Computed values

Q: What does HSE give for Br substituting for O (3-fold site) in GdNbO4 (C2/c) (1 in 16) (remark: doubtful: it includes the strain energy of another functional's geometry)?
A: The substitutional energy is 5.34 eV.

Q: What does r²SCAN give for a nitrogen-on-oxygen substitution (site 1 of 4) in HfW₂RuO₈ (Cmm2, no. 35) (1 out of 16)?
A: The substitutional energy is 2.65 eV.

Q: What does r²SCAN give for a phosphorus-on-sulfur substitution in PdAsS (P2₁3, no. 198) (1 out of 8)?
A: The substitutional energy is 0.31 eV.

Q: What does WC give for a thallium-on-tin substitution (next to 6 Se) in Sn₂Ge₃SSe₄ (Cm, no. 8) (1 out of 6) (remark: doubtful: it includes the strain energy of another functional's geometry)?
A: The substitutional energy is 0.31 eV.

Q: What does MS-PBEl give for Au substituting for Pd (site 3 of 3) in La2Pd4GaAs3 (C222) (1 in 12) (remark: doubtful: it includes the strain energy of another functional's geometry)?
A: The substitutional energy is 0.62 eV.

Task: estimate the PET-OMat-S (machine-learned potential) result for a phosphorus-on-sulfur substitution (site 4 of 7) in SnGa₄S₇ (Pc, no. 7) (1 out of 14).
Answer: substitutional energy 1.70 eV

Task: estimate the HSE result for a cadmium-on-indium substitution (site 2 of 3) in In₃Al₃P₅As (P1, no. 1) (1 out of 6).
Answer: substitutional energy 1.43 eV

Task: estimate the r²SCAN result for a niobium-on-silicon substitution in Co₂HfSi₂ (I4/mmm, no. 139) (1 out of 10).
Answer: substitutional energy 3.88 eV

Q: What does HSE give for Cr substituting for Mn (7-fold site) in MnSe (Pmm2) (1 in 12) (remark: doubtful: it includes the strain energy of another functional's geometry)?
A: The substitutional energy is 0.41 eV.

Task: estimate the LDA result for Pt substituting for Al (site 1 of 3) in TiAl2 (Cmmm) (1 in 24) (remark: doubtful: it includes the strain energy of another functional's geometry).
Answer: substitutional energy -1.45 eV

Task: estimate the GGA-PBEsol result for Nb substituting for Cd in CdAs2 (I4122) (1 in 8).
Answer: substitutional energy 1.75 eV

Q: What does GGA-PBEsol give for an aluminum-on-gallium substitution in Sc₄RhPd₂Ga (R3̄m, no. 166) (1 out of 4)?
A: The substitutional energy is 0.46 eV.

Task: estimate the GGA-PBEsol result for a gold-on-zinc substitution in Ag₂Zn₂Sn (P4/mbm, no. 127) (1 out of 12) (remark: doubtful).
Answer: substitutional energy -0.49 eV

Task: estimate the r²SCAN result for a silicon-on-gallium substitution in Hf₂GaC (R3m, no. 160) (1 out of 7) (remark: doubtful).
Answer: substitutional energy 0.05 eV

Q: What does PET-OMat-S (machine-learned potential) give for a copper-on-magnesium substitution in MgZr₂N₃ (Pnma, no. 62) (1 out of 8)?
A: The substitutional energy is 2.85 eV.

Task: estimate the LDA result for a zinc-on-palladium substitution (next to 2 Au and 10 Pd) in Pd₇Au (Fm3̄m, no. 225) (1 out of 28) (remark: doubtful: it includes the strain energy of another functional's geometry).
Answer: substitutional energy -1.43 eV